Simulation summary

[HSE06] α-quartz silicon dioxide (P3_221), Mg_{Si}–Ge_{Si} complex, charge -1, spin 1/2, about C1 symmetry, nucleus: O with 1 Ge at 1.74 Å and 1 Mg at 1.97 Å, with the most spin (remark: HSE06, which gave the structure, may spread the hole too far): net p spin on the atom (in its PAW sphere) = 0.458 electrons
[HSE06] α-aluminum oxide (R-3c), Mg_{Al}–C_{Al} complex, charge -1, spin 1/2, about C1 symmetry, nucleus: O with 1 C at 1.37 Å, 1 Mg at 2.01 Å and 2 Al at 2.08 to 2.12 Å, 1.37 Å from the atom with the most spin: net p spin on the atom (in its PAW sphere) = 0.035 electrons
[HSE06] monoclinic zirconium dioxide (P2_1/c), Si_{Zr}–Nb_{Zr} complex, charge -1, spin 1, about C1 symmetry, nucleus: O with 1 Si at 1.69 Å, 1 Zr at 2.16 Å and 1 Nb at 2.26 Å, 2.26 Å from the atom with the most spin: net p spin on the atom (in its PAW sphere) = 0.004 electrons
[HSE06] monoclinic HfO2 (P21/c), In on Hf's site next to N on O's site, charge +3, spin 1/2, on the O site with 3 Hf at a mean 2.08 Å, about C1 symmetry, nucleus: N with 2 O at 1.34 to 1.37 Å and 2 Hf at 2.43 to 2.58 Å, part of the defect and with the most spin: net p spin on the atom (in its PAW sphere) = 0.482 electrons
[HSE06] β-gallium(III) oxide (C2/m), V_{O}–Zn_{Ga} complex, charge 0, spin 1/2, on the O site with 3 Ga at a mean 1.91 Å and the Ga site with 6 O at a mean 2.00 Å, about C1 symmetry, nucleus: O with 3 Ga at 1.84 to 1.95 Å, 1.84 Å from the atom with the most spin (remark: this charge is never the stable one): net p spin on the atom (in its PAW sphere) = 0.046 electrons
[HSE06] hafnium orthosilicate (HfSiO4) (I4_1/amd), Si_{Hf}–F_{O} complex, charge +2, spin 1/2, about C1 symmetry, nucleus: O with 2 Si at 1.71 to 1.77 Å and 1 Hf at 2.56 Å, 2.64 Å from the atom with the most spin: net p spin on the atom (in its PAW sphere) = 0.022 electrons